First-principles data

r2SCAN run on (106)-oriented Hf3AlGe5 surface (space group #38) finished: γ_surf = 1.37 J m⁻²
the study of a defect (r²SCAN, along one configuration coordinate) run on Ag2Ga2Se3S (space group C2), Co on Ga's site finished: defect luminescence FWHM at room temperature = 0.19 eV
r2SCAN run on Co3Ga2 (space group #123) finished: square root of the Fermi-surface average of v_F² = 4.14 10⁵ m/s, plasma frequency ω_p along a = 4.92 eV, intraband plasma frequency for b-axis polarisation = 4.92 eV, c-axis plasma energy ħω_p = 2.62 eV
HSEsol run on stannite Cu2HgGeTe4 finished: calculated minimum direct energy gap = 0.44 eV, volumetric mass density = 6.81 g/cm³, formation energy with respect to competing phases = -14 meV per atom; vs lab value: density 6.743 g/cm³ (tetragonal, calculated from X-ray cell)
r²SCAN with independent particles and HSE06's gap, where absorption reaches 1 per μm run on defect chalcopyrite MnGa2Se4, gap: HSE06, wavelength: 589, thickness: 500 finished: photon energy at α = 1 × 10⁴ cm⁻¹ = 2.77 eV
r2SCAN run on 2H-ZnS finished: volumetric mass density = 4.13 g/cm³, cohesion energy = 3.18 eV per atom; vs lab value: density 4.089 g/cm³ (wurtzite 2H, X-ray density); ZnS (phase not stated): cohesive energy 3.16 eV per atom
r2SCAN run on MnFe2 (space group #63) finished: E_form of the lowest-energy stoichiometric antisite pair = 0.12 eV
r2SCAN run on (11-20)-oriented Ta2Be3Al surface (space group #194) finished: γ_surf = 2.73 J m⁻²
HSE06+TS (on r²SCAN+rVV10's structures) run on Fe2VSe3 (space group #11), scheme: MBD-FI, parts: layers finished: HSE06 exfoliation energy E_exf with TS dispersion correction = 34.61 meV/Å^2
r2SCAN run on Ca2PuRu2 (space group #15) finished: enthalpy of formation = -0.14 eV per atom
the study of adsorption in BEEF-vdW (on RPBE's structures) run on (10-11)-oriented SmPtP surface (space group #187), slab: large finished: BEEF-vdW error estimate for E_ads(C) = 0.15 eV, BEEF-vdW error estimate for E_ads(O) = 0.25 eV, BEEF-vdW ensemble uncertainty in the adsorption energy difference between C and O = 0.35 eV
r2SCAN run on Mn3Fe8Si5 (space group #221) finished: volumetric mass density = 7.35 g/cm³, formation energy with respect to competing phases = 86 meV per atom, cohesion energy = 4.61 eV per atom, N(E_F) = 0.36 per eV per atom
r2SCAN run on Sr3Ga2O6 (space group #1) finished: net magnetic moment μ = 0.00 Bohr magnetons per atom
r2SCAN run on BaMg5Tl2 (space group Immm) finished: net magnetic moment μ = 0.00 Bohr magnetons per atom
r²SCAN+U with independent particles and HSE06's gap, at long wavelengths run on La2FeGaO6 (space group P21/c), gap: HSE06, wavelength: 589, thickness: 500 finished: long-wavelength refractive index (IPA) = 2.14, Δn(ω→0) in the IPA = 0.030
r2SCAN run on MgZn2S3 (space group #36) finished: volumetric mass density = 3.38 g/cm³, formation energy with respect to competing phases = 16 meV per atom, cohesion energy = 3.44 eV per atom